{"compound": "Au3In2Bi2", "space_group": "C2/m", "system": "(001) surface plane, 11.5 Å thick film", "method": "HSE06", "remark": "doubtful: it includes the strain energy of another functional's geometry", "γ_surf [J/m^2]": 0.23}
{"compound": "CuInS2", "space_group": "R3m", "system": "(11-20) surface plane, 7.8 Å thick film", "method": "r2SCAN", "γ_surf [J/m^2]": 0.41}
{"compound": "FeF2", "space_group": "C2/m", "system": "(100) surface plane, 7.7 Å thick film", "method": "HSE06", "remark": "not the ground state; doubtful: it includes the strain energy of another functional's geometry", "γ_surf [J/m^2]": 0.42}
{"compound": "L12 Pt3Ag", "system": "(311) surface plane, 4.8 Å thick film", "method": "r2SCAN", "γ_surf [J/m^2]": 1.75}
{"compound": "HfRhPdSn", "space_group": "F-43m", "system": "(110) surface plane, 4.6 Å thick film", "method": "PBEsol", "γ_surf [J/m^2]": 1.42}
{"compound": "RbCaCl3", "space_group": "P4/mbm", "system": "(100) surface plane, 11.1 Å thick film", "method": "LDA", "remark": "doubtful: it includes the strain energy of another functional's geometry", "γ_surf [J/m^2]": 0.32}
{"compound": "Ba2PdGe", "space_group": "R3m", "system": "(11-20) surface plane, 4.5 Å thick film", "method": "vdW-DF3-opt1", "remark": "doubtful: it includes the strain energy of another functional's geometry", "γ_surf [J/m^2]": 0.62}
{"compound": "Li3Ba2NbN4", "space_group": "C2/c", "system": "(001) surface plane, 19.1 Å thick film", "method": "HSE06", "γ_surf [J/m^2]": 0.88}
{"compound": "antifluorite Mg2C", "system": "(110) surface plane, 15.3 Å thick film", "method": "PBEsol+D3(BJ)", "remark": "doubtful: it includes the strain energy of another functional's geometry", "γ_surf [J/m^2]": 1.89}
{"compound": "Pb4SnSe2Te3", "space_group": "I4mm", "system": "(100) surface plane, 6.7 Å thick film", "method": "MACE-MPA-0 (machine-learned potential)", "γ_surf [J/m^2]": 0.32}
{"compound": "Ti2Ga3", "space_group": "P4/m", "system": "(110) surface, 17.6 Å film", "method": "LDA", "remark": "doubtful: it includes the strain energy of another functional's geometry", "γ_surf [J/m^2]": 2.29}
{"compound": "Ti2V2Mn", "space_group": "I4/mmm", "system": "(110) surface, 6.4 Å film", "method": "r2SCAN+rVV10", "remark": "doubtful: it includes the strain energy of another functional's geometry", "γ_surf [J/m^2]": 2.34}
{"compound": "Y2Pd2Ga", "space_group": "P4/mbm", "system": "(100) surface plane, 11.2 Å thick film", "method": "r2SCAN", "γ_surf [J/m^2]": 1.39}
{"compound": "ZrCo4P2", "space_group": "P42/mnm", "system": "(001) surface, 8.7 Å film", "method": "r2SCAN", "remark": "doubtful", "γ_surf [J/m^2]": 2.31}
{"compound": "Ca3LaGe2", "space_group": "Pmc21", "system": "(110) surface plane, 4.2 Å thick film", "method": "HSE06", "remark": "doubtful: it includes the strain energy of another functional's geometry", "γ_surf [J/m^2]": 0.67}
{"compound": "Te", "space_group": "Pm-3m", "system": "(001) surface plane, 6.5 Å thick film", "method": "PBEsol", "γ_surf [J/m^2]": 0.30}
{"compound": "Zr6PdIn", "space_group": "I4/mmm", "system": "(100) surface plane, 11.0 Å thick film", "method": "HSE06", "remark": "doubtful: it includes the strain energy of another functional's geometry", "γ_surf [J/m^2]": 1.61}
{"compound": "CsAgTeS3", "space_group": "P21/c", "system": "(001) surface plane, 4.1 Å thick film", "method": "LDA", "remark": "doubtful: it includes the strain energy of another functional's geometry", "γ_surf [J/m^2]": 0.37}
{"compound": "CuZn3Ga", "space_group": "Cmcm", "system": "(010) surface plane, 5.7 Å thick film", "method": "LDA", "remark": "doubtful: it includes the strain energy of another functional's geometry", "γ_surf [J/m^2]": 1.55}
{"compound": "Sc3ZnAl3Si2", "space_group": "P-62m", "system": "(10-10) surface plane, 17.4 Å thick film", "method": "PBEsol", "γ_surf [J/m^2]": 1.48}
{"compound": "Pt2Cu", "space_group": "Cmcm", "system": "(100) surface plane, 7.5 Å thick film", "method": "r2SCAN", "γ_surf [J/m^2]": 1.99}
{"compound": "RbLi2AcBi2", "space_group": "P-3m1", "system": "(11-20) surface, 4.9 Å film", "method": "HSE06", "γ_surf [J/m^2]": 0.48}
{"compound": "Sc3Ru2Cu", "space_group": "P4/mmm", "system": "(110) surface plane, 9.1 Å thick film", "method": "r2SCAN", "γ_surf [J/m^2]": 1.88}
{"compound": "Ti2Ta2NbRu5", "space_group": "P4/mmm", "system": "(101) surface plane, 12.0 Å thick film", "method": "MACE-MPA-0 (machine-learned potential)", "γ_surf [J/m^2]": 2.54}
{"compound": "CaCu2As2", "space_group": "P4/nmm", "system": "(100) surface plane, 6.2 Å thick film", "method": "r2SCAN+SOC", "remark": "doubtful: it includes the strain energy of another functional's geometry", "γ_surf [J/m^2]": 0.79}
{"compound": "CaCu2Si", "space_group": "R-3m", "system": "(10-10) surface, 4.7 Å film", "method": "PET-OMAD-S (machine-learned potential)", "γ_surf [J/m^2]": 1.13}
{"compound": "IrCo5", "space_group": "P-62m", "system": "(10-10) surface plane, 15.1 Å thick film", "method": "HSE06", "remark": "doubtful: it includes the strain energy of another functional's geometry", "γ_surf [J/m^2]": 0.73}
{"compound": "Y2Se3", "space_group": "R-3c", "system": "(10-11) surface plane, 8.8 Å thick film", "method": "LDA", "remark": "doubtful: it includes the strain energy of another functional's geometry", "γ_surf [J/m^2]": 0.40}
{"compound": "Sc3PtGa5", "space_group": "P-62m", "system": "(10-10) surface plane, 22.9 Å thick film", "method": "PET-OMat-S (machine-learned potential)", "γ_surf [J/m^2]": 1.28}
{"compound": "ordered In0.25Ga0.75As0.25Sb0.75", "space_group": "Cm", "system": "(010) surface plane, 13.8 Å thick film", "method": "PBEsol", "γ_surf [J/m^2]": 0.42}
{"compound": "TiAg4", "space_group": "I4/m", "system": "(100) surface plane, 16.1 Å thick film", "method": "r2SCAN", "γ_surf [J/m^2]": 1.63}
{"compound": "Ru2Al3", "space_group": "I4/mmm", "system": "(110) surface plane, 4.3 Å thick film", "method": "r2SCAN+rVV10", "remark": "doubtful: it includes the strain energy of another functional's geometry", "γ_surf [J/m^2]": 2.53}